Simulation summary

(100)-oriented Zr2Ti2BiSb surface (I4mm), t_film = 7.9 Å / r²SCAN / near-Fermi-level density of states (DOS, window half-width ≈ 0.2 eV): 1.156 states/eV per atom
ZrAu2Ga (Fm-3m), (110) surface, 4.6 Å film / PBEsol+SOC / near-Fermi-level density of states (DOS, window half-width ≈ 0.2 eV): 0.777 states/eV per atom
Mg6AuZn (I4/mmm) / OFR2 / near-Fermi-level density of states (DOS, window half-width ≈ 0.2 eV): 0.348 states/eV per atom
(100)-oriented Cu3SbTe4 surface (I-42m), t_film = 6.0 Å / GGA-PBEsol / near-Fermi-level density of states (DOS, window half-width ≈ 0.2 eV): 0.489 states/eV per atom
(110)-oriented Nb4VC5 surface (C2/m), t_film = 8.8 Å / GGA-PBEsol / near-Fermi-level density of states (DOS, window half-width ≈ 0.2 eV): 0.450 states/eV per atom
Sc4SiTe3 (I4/mmm) / r²SCAN / near-Fermi-level density of states (DOS, window half-width ≈ 0.2 eV): 0.465 states/eV per atom
(10-10)-oriented YSc2Al6 surface (P6/mmm), t_film = 6.7 Å / r²SCAN (remark: doubtful) / near-Fermi-level density of states (DOS, window half-width ≈ 0.2 eV): 0.640 states/eV per atom
FeCoGa (I4mm), (100) surface, 4.3 Å film / HSE12s / near-Fermi-level density of states (DOS, window half-width ≈ 0.2 eV): 0.165 states/eV per atom / spin polarization near E_F: -21.51 % / largest local magnetic moment (spin contribution): 3.325 Bohr magnetons